{"compound": "In₇PAs₃Sb₃", "space_group": "Imm2", "system": "-1% isotropic strain within the (001) plane", "method": "GGA-PBE", "distance from arsenic to the furthest atom in its first coordination sphere [angstrom]": 2.699, "ε⊥ (normal to the (001) plane) [%]": 1.084}
{"compound": "BaSrZrNbO₆", "space_group": "P4mm", "method": "LDA", "density of states N(E) averaged over approximately EF ± 0.2 eV [states/eV per atom]": 0.220}
{"compound": "WVSe₂Te₂", "system": "2D sheet, uniaxially strained by +6% along a shortest lattice vector", "method": "GGA-PBEsol", "remark": "doubtful", "strain energy Es [meV atom⁻¹]": 17.10}
{"compound": "GeSe", "system": "2D sheet, in-plane εxx = εyy = +2%", "method": "GGA-PBEsol", "strain energy Es [meV atom⁻¹]": 6.327, "average in-plane stress (tensile positive) [N/m]": 1.251}